[r²SCAN] amorphous In-Ga-Zn oxide (In:Ga:Zn = 1:3:2), Ga atom (bonded to 4 O; 3.98 Å from the defect) at interstitial H (charge -1; as a hydroxyl; nearest metals Zn at 2.7 Å, Ga at 2.7 Å, Ga at 2.9 Å, In at 2.9 Å and Ga at 3.2 Å) (remark: not checked against measurements; a learned potential made the glass; metals trap two of the electrons, and in HSE06 such forms are almost never as stable as charge +1; without the cell's charged background, about 0.2 eV higher per unit of positive charge; with the core hole its sign may differ): Ga 1s BE shift (initial state only) vs. mean Ga BE of the defect-free film = 0.26 eV, Ga 1s BE shift (initial state only, same atom, defective minus pristine) = -0.06 eV
[harmonic transition-state theory on optB88-vdW//rev-vdW-DF2] the reaction NH2* + O* → NH* + OH* on Si-terminated HfSi(210) (axes b < c < a) (remark: the same calculation in rev-vdW-DF2 missed its lab check on barriers): log10(kf/s⁻¹) at 200 °C, per site at unit coverages = -0.4, log10(kf/s⁻¹) at 300 °C, per site at unit coverages = 1.9, log10(kf/s⁻¹) at 400 °C, per site at unit coverages = 3.5, log₁₀(k_−1/s⁻¹), reverse step, per site with θ = 1 for each reacting adsorbate, T = 300 °C = 2.3
[DD-PBE0] amorphous InGaZnO₄ (quenching rate = 3 K/ps) with one O atom replaced by Cl (remark: a learned potential made the glass; not checked against measurements; some of the neutral vacancies are shallow in r2SCAN, and may ionise in a larger cell): standard deviation over sites of the Fermi level, counted upwards from the conduction band minimum, at which the ion takes two electrons and parts into a neutral O vacancy and a distant ion (charge +1) = 0.22 eV
[transition-state theory with Eckart tunneling on ωB97M-V//ωB97X-D3(BJ)] gas-phase oxygen transfer TaHCp2 + N2O → TaH(O)Cp2 + N2 (remark: this method missed its lab check on rates; needs a change of spin, so may be far slower; another path, which needs no crossing of spins, may set the rate; overstated, as the saddle lies below the reactants; strong spin-orbit coupling is left out; a far lower saddle may exist): log10(k∞/k_coll) at 100 °C on the singlet surface = -5.5, log10(k∞/k_coll) at 200 °C on the singlet surface = -5.5, log10(k∞/k_coll) at 300 °C on the singlet surface = -5.5, log10(k∞/k_coll) at 400 °C on the singlet surface = -5.5
[r²SCAN+rVV10] bare p(2×2)-reconstructed Si(100) with tilted dimers, reaction SiH2(NHtBu)2 → SiH2(NHtBu)* + NHtBu* (dissociative adsorption), slab area 1.18 nm² per cell (remark: not checked against measurements): ΔE_ads of the pre-reaction complex (negative when bound) = -1.99 eV, energy of reaction from isolated reactants to product = -2.58 eV, reaction energy referenced to the separated reactants, for the most favorable site found = -3.10 eV
[HSE06-D3(BJ)//r²SCAN+rVV10] clean bixbyite Y₂O₃(111), reaction YCl3* + N2H4(g) → YCl3(N2H4)* at a top Y atom (originally bonded to 5 O), 1.94 nm^2 surface supercell (remark: not checked against measurements; a state may be metastable): reaction energy of the ligand's uptake = -0.59 eV
[PBEsol on HSE06 geometries] zinc-blende InP (F-43m), B on In's site next to interstitial H, charge 0, spin 1/2, about C3v symmetry, nucleus: In with 4 P at 2.54 to 2.55 Å, 2.54 Å from the atom with the most spin, mean of 3 alike (remark: this charge is never the stable one; the isotropic part lacks core polarization): isotropic hyperfine coupling constant a_iso for ¹¹⁵In = -55.3 MHz, anisotropic ¹¹⁵In hyperfine interaction constant b (A∥ = a + 2b) = -0.93 MHz
[HSE06 on r²SCAN+rVV10 geometries] a free-standing (110) film of 6 cation layers cut from tetragonal (P42/nmc) Hf0.5Zr0.5O2, indexed on a 3.6 × 3.6 × 5.2 Å cell, Hf and Zr in alternate planes, with 2 × (O replaced by NH) on each face per 26 Å² cell (remark: not checked against measurements; the bare film is only metastable; it may have no barrier to the lower form; only metastable): ΔE_rxn of the bare slab with NH₃, evolving H₂O, per O exchanged for NH (negative if exothermic) = 0.799 eV